compound & case & functional & remark & result \\
\hline
thermal atomic layer deposition of Rh on Rh(111) using [RhCl(CO)2]2 and CH3OH & doses: 10 Pa for 2 s then 100 Pa for 10 s, with 5 s purges & a mean-field microkinetic model on optB88-vdW//rev-vdW-DF2 (worse than guessing on published processes) & this model missed its lab check; the model has no sink for the precursor's carbon, so any that stays limits growth; unlimited, CVD-like growth from an endless supply of gas & net growth per cycle (GPC) of Rh at 300 °C 3.9 atoms/nm²; net growth per cycle (GPC) of Rh at 400 °C 200 atoms/nm² \\
thermal ALD of RhSi on Si-terminated MnP-type RhSi(011) (axes b < a < c) from Rh(acac)3, then SiH3Cl & doses: 10 Pa for 2 s then 100 Pa for 10 s, with 5 s purges, acac: acetylacetonate & a mean-field microkinetic model on rev-vdW-DF2 (worse than guessing on published processes) & this model missed its lab check; growth from the precursor alone may be false; the model has no sink for the precursor's carbon, so any that stays limits growth; some by-products' volatility is assumed; no growth of RhSi, with solid C favoured; that may be false, as this functional puts deposition too far uphill & net growth per cycle (GPC) of Rh at 100 °C 0.00 atoms/nm²; net growth per cycle (GPC) of Si at 100 °C 0.00 atoms/nm² \\